## Cd3Zn3S5Te (P3m1)
PET-OMAD-S (machine-learned potential) results
minimum optical phonon frequency ω_min at the Γ point (imaginary modes negative): 20.21 cm^-1

## chalcopyrite zinc tin arsenide
GGA-PBE results
minimum optical phonon frequency ω_min at the Γ point (imaginary modes negative): 62.71 cm^-1

## TiSiC2 (P63mc), +1% biaxial strain in the (0001) plane
GGA-PBE results
minimum optical phonon frequency ω_min at the Γ point (imaginary modes negative): 107.9 cm^-1

## zinc cadmium iron oxide (ZnCdFe4O8) (F-43m)
MACE-MPA-0 (machine-learned potential) results
remark: not the ground state
minimum optical phonon frequency ω_min at the Γ point (imaginary modes negative): 124.2 cm^-1

## Co2Ag3Ru intermetallic (P2/m)
PET-OMat-S (machine-learned potential) results
minimum optical phonon frequency ω_min at the Γ point (imaginary modes negative): 55.10 cm^-1

## LaTaO4 (lanthanum tantalate) (P2/c)
GGA-PBEsol results
minimum optical phonon frequency ω_min at the Γ point (imaginary modes negative): 102.8 cm^-1

## C (carbon) (Fd-3m), -1% equibiaxial strain in (111)
non-SCC DFTB (tight binding) results
minimum optical phonon frequency ω_min at the Γ point (imaginary modes negative): 1381 cm^-1

## AlInO3 (R3c)
GGA-PBEsol results
minimum optical phonon frequency ω_min at the Γ point (imaginary modes negative): 144.8 cm^-1
⟨ε_∞⟩: 4.213
polarization-averaged long-wavelength refractive index: 2.053
linear birefringence (e-ray index minus o-ray index): -0.064

## MoAl2 intermetallic (P4/mmm), biaxially strained by +1.5% in the (001) plane, cell otherwise fixed
EAM (force field) results
minimum optical phonon frequency ω_min at the Γ point (imaginary modes negative): -44.58 cm^-1

## fluorite-type magnesium fluoride (Fm-3m)
GGA-PBEsol results
minimum optical phonon frequency ω_min at the Γ point (imaginary modes negative): 251.9 cm^-1
⟨ε_∞⟩: 2.171
measured: MgF2 (rutile, P42/mnm): electronic permittivity = 1.91

## EuSiSb2 (P3m1)
MACE-MPA-0 (machine-learned potential) results
minimum optical phonon frequency ω_min at the Γ point (imaginary modes negative): 28.03 cm^-1

## ordered Sn0.625Ge0.375O (P4mm), 50% unlike-species pairs, P4mm ordering
rVV10 results
minimum optical phonon frequency ω_min at the Γ point (imaginary modes negative): -50.69 cm^-1

## AlCu intermetallic (P-6m2), +1.6% equibiaxial strain in (0001)
EAM (force field) results
remark: doubtful: it relaxed to a cell whose proportions differ from the given one's by over 8%
minimum optical phonon frequency ω_min at the Γ point (imaginary modes negative): 126.4 cm^-1

## Hg2MgSeTe2 (I-4m2)
SevenNet-l3i5 (machine-learned potential) results
minimum optical phonon frequency ω_min at the Γ point (imaginary modes negative): 24.52 cm^-1

## Pb2GeSn (P-4m2)
vdW-DF-cx results
minimum optical phonon frequency ω_min at the Γ point (imaginary modes negative): 18.45 cm^-1

## TiS2 (titanium disulfide) (P-3m1), +0.5% equibiaxial strain in (0001)
PBE+D3(BJ) results
minimum optical phonon frequency ω_min at the Γ point (imaginary modes negative): 160.5 cm^-1

## GaTlSe2 (R-3m)
GGA-PBEsol results
minimum optical phonon frequency ω_min at the Γ point (imaginary modes negative): 44.88 cm^-1

## scandium zinc carbide (ScZn3C2) (P6/mmm)
WC results
minimum optical phonon frequency ω_min at the Γ point (imaginary modes negative): -73.36 cm^-1

## AgAlTe2 (silver aluminum telluride) (P-3m1), biaxially strained by +3% in the (0001) plane, cell otherwise fixed
GGA-PBEsol results
minimum optical phonon frequency ω_min at the Γ point (imaginary modes negative): 33.60 cm^-1

## Rb2Se (P63/mmc), at 0.5 GPa
GGA-PBE results
minimum optical phonon frequency ω_min at the Γ point (imaginary modes negative): 24.80 cm^-1

## TlAlAs2 (P4/mmm), at 3 GPa
GGA-PBEsol results
minimum optical phonon frequency ω_min at the Γ point (imaginary modes negative): 56.11 cm^-1

## iron vanadium silicide (FeVSi2) (P2_1)
MACE-MPA-0 (machine-learned potential) results
minimum optical phonon frequency ω_min at the Γ point (imaginary modes negative): 135.6 cm^-1

## Cr2HfCN2 (I4/mmm)
SevenNet-l3i5 (machine-learned potential) results
remark: not the ground state
minimum optical phonon frequency ω_min at the Γ point (imaginary modes negative): 112.9 cm^-1

## InN (indium nitride), +1% equibiaxial strain in (11-20)
r2SCAN meta-GGA results
minimum optical phonon frequency ω_min at the Γ point (imaginary modes negative): 84.79 cm^-1